Formula & Space group & Functional & Result & lab value \\
\hline
CuAlO2 & I-4m2 & Boltzmann equation in r2SCAN & share of the lattice thermal conductivity that is tunnelling between modes at 300 K by the Boltzmann equation in r2SCAN 0.41 %; ratio of the best direction's lattice thermal conductivity to the worst's at 300 K by the Boltzmann equation in r2SCAN 1.01; lattice thermal conductivity in r2SCAN at 300 K in the worst direction 27.8 W/(m K); mean width of the phonons, as a share of their frequency, at 300 K by the Boltzmann equation in r2SCAN 1.83 %; mean lattice thermal conductivity at 300 K by the Boltzmann equation in r2SCAN 27.89 W/(m K) & CuAlO2 (delafossite, R-3m): thermal conductivity = 3.5 W/(m K) (298 K) \\
Cs$_{2}$Tl$_{2}$PdSn$_{2}$Te$_{9}$ & P4$_{2}$/mcm & Boltzmann equation in r2SCAN+rVV10 & share of the lattice thermal conductivity that is tunnelling between modes at 300 K by the Boltzmann equation in r2SCAN 47.07 %; mean width of the phonons, as a share of their frequency, at 300 K by the Boltzmann equation in r2SCAN 6.05 % & - \\